Simulation summary

TiN<sub>0.767</sub>C<sub>0.233</sub> (space group Fm-3m), random alloy by r2SCAN -> mean nearest-neighbor Ti–C bond distance 2.12 Å, mean nearest-neighbor Ti–N bond distance 2.13 Å
Bi1.867Ga0.133Te3 (space group R-3m), random alloy by r²SCAN+rVV10 -> mean nearest-neighbor Bi–Te bond distance 3.16 Å, mean nearest-neighbor Ga–Te bond distance 3.07 Å
V<sub>0.15</sub>W<sub>0.85</sub>S<sub>2</sub> (space group R3m), random alloy by r²SCAN+rVV10 -> mean nearest-neighbor W–S bond distance 2.40 Å, mean nearest-neighbor V–S bond distance 2.36 Å
MoS0.743Se1.257 (space group R3m), random alloy by r²SCAN+rVV10 -> mean nearest-neighbor Mo–S bond distance 2.41 Å, mean nearest-neighbor Mo–Se bond distance 2.53 Å
Ni<sub>3</sub>Ge<sub>0.5</sub>Fe<sub>0.5</sub> (space group Pm-3m), random alloy by r2SCAN -> mean nearest-neighbor Ni–Ge bond distance 2.50 Å, mean nearest-neighbor Ni–Fe bond distance 2.49 Å
TiSe<sub>0.125</sub>O<sub>1.875</sub> (space group Pbca), random alloy by r2SCAN -> mean nearest-neighbor Ti–O bond distance 2.00 Å, mean nearest-neighbor Ti–Se bond distance 2.41 Å
Y<sub>0.5</sub>Sc<sub>0.5</sub>S (space group Fm-3m), random alloy by r2SCAN -> mean nearest-neighbor Sc–S bond distance 2.65 Å, mean nearest-neighbor Y–S bond distance 2.73 Å
Cu<sub>0.508</sub>Pd<sub>0.492</sub> (space group Fm-3m), random alloy by r2SCAN -> average NN distance d(Pd–Pd) 2.71 Å, mean nearest-neighbor Pd–Cu bond distance 2.65 Å, average NN distance d(Cu–Cu) 2.63 Å
Nb<sub>3</sub>Si<sub>0.5</sub>Ga<sub>1.5</sub> (space group P4/mbm), random alloy by r2SCAN -> mean nearest-neighbor Nb–Si bond distance 2.66 Å, mean nearest-neighbor Nb–Ga bond distance 2.70 Å, average NN distance d(Si–Si) 2.44 Å, mean nearest-neighbor Si–Ga bond distance 2.44 Å, average NN distance d(Ga–Ga) 2.45 Å
Ru0.733Fe0.267Si (space group Pm-3m), random alloy by r2SCAN -> mean nearest-neighbor Ru–Si bond distance 2.50 Å, mean nearest-neighbor Fe–Si bond distance 2.45 Å
Sb<sub>1.5</sub>Bi<sub>0.5</sub>MgO<sub>6</sub> (space group P4<sub>2</sub>/mnm), random alloy by r2SCAN -> mean nearest-neighbor Bi–O bond distance 2.09 Å, mean nearest-neighbor Sb–O bond distance 1.99 Å
ZnSi<sub>0.25</sub>Sn<sub>0.75</sub>As<sub>2</sub> (space group I-42d), random alloy by r²SCAN+rVV10 -> mean nearest-neighbor Sn–As bond distance 2.60 Å, mean nearest-neighbor Si–As bond distance 2.39 Å
Sc<sub>0.067</sub>Al<sub>0.933</sub>N (space group P6<sub>3</sub>mc), random alloy by r2SCAN -> mean nearest-neighbor Al–N bond distance 1.90 Å, mean nearest-neighbor Sc–N bond distance 2.05 Å
Sr<sub>0.6</sub>Ca<sub>0.4</sub>Ni<sub>4</sub>O<sub>8</sub> (space group R-3m), random alloy by r²SCAN+U -> mean nearest-neighbor Ca–O bond distance 2.40 Å, mean nearest-neighbor Sr–O bond distance 2.49 Å
Ga0.733Mn0.267Sb (space group F-43m), random alloy by r²SCAN+rVV10 -> mean nearest-neighbor Ga–Sb bond distance 2.64 Å, mean nearest-neighbor Mn–Sb bond distance 2.67 Å
Ga1.875Y0.125Se3 (space group Cc), random alloy by r2SCAN -> mean nearest-neighbor Ga–Se bond distance 2.43 Å, mean nearest-neighbor Y–Se bond distance 2.74 Å